Simulation summary

When RhCo2 (P-3m1) (under biaxial strain of +2% in the (0001) plane) is calculated with DFT (PBEsol), the lattice parameter along the a axis is 2.621 Å, the lattice parameter c is 12.06 Å, the D_calc is 10.22 g/cm^3, the average nearest-neighbor distance is 2.462 Å, the shortest Co nearest-neighbour distance is 2.417 Å and the distance from cobalt to the furthest atom in its first coordination sphere is 2.621 Å.